Calculated properties

Bi4Se3SCl4 in Pm by vdW-DF-C09 (remark: doubtful: the cell and its end members may not have kept one structure) => mixing energy relative to BiSCl and BiSeCl in the Pnma structure 5.206 meV/atom